First-principles data

| compound | system | theory | remark | relative total energy (R3m phase taken as zero) [meV atom⁻¹] |
|---|---|---|---|---|
| wurtzite SiC | started as wurtzite | vdW-DF-cx | doubtful: it includes the strain energy of another functional's geometry | 5.55 |